Computed values

We ran r2SCAN meta-GGA on a neutral H interstitial in Ti3Hf2C2N3 (R-3m) (40-atom cell, from the pure elements) and found that its E_form is 1.6 eV. We ran PET-OMat-S (machine-learned potential) on the neutral N interstitial (Nᵢ) in In₄Ir₄Ba₃ (I4̄2m) (33-atom cell, from the pure elements) and found that its E_form is 0.5 eV. When a neutral Y vacancy defect (VY) in YBa₃Sb₃ (C2/c) (28-atom cell, from the pure elements) is calculated with DFT (PBEsol), the E_form is 4.0 eV. When a neutral S vacancy defect (VS) (site 3 of 3) in Ca₆S₅ (C2/m) (33-atom cell, S-rich) is calculated with HSE06 hybrid DFT (remark: doubtful: it includes the strain energy of another functional's geometry), the E_form is 4.9 eV. When a neutral S vacancy defect (VS) (site 2 of 4) in CaB₂S₄ (Cc) (42-atom cell, from the pure elements) is calculated with MACE-MPA-0 (machine-learned potential), the E_form is 3.1 eV. When a neutral Hf-on-Ta antisite (site 3 of 3) in HfTa3Nb2N6 (P3m1) (48-atom cell, from the pure elements) is calculated with PET-OMAD-S (machine-learned potential), the E_form is -1.1 eV. We ran DFT (PBEsol) on a neutral Nb-on-Mn antisite (next to 8 Ti) in Ti2NbMn3 (P4/mmm) (24-atom cell, from the pure elements) and found that its E_form is 1.4 eV. When the neutral H interstitial (Hᵢ) in NiPt₆W (P4/mmm) (32-atom cell, from the pure elements) is calculated with DFT (PBEsol), the E_form is 0.2 eV.